Computed values

10^19.63 cm⁻³ Na-doped SnS from growth at 450 °C and anion share 1 by r²SCAN → log10 of the holes per cm³ 19.99, log10 of the compensating charge per cm³ 13.1, log10 of the solubility per cm³ 20.40, supersaturation -0.221 eV